Task: estimate the r²SCAN+rVV10 result for CsPd2Cl5 (Pnma).
Answer: computed min. direct gap 1.55 eV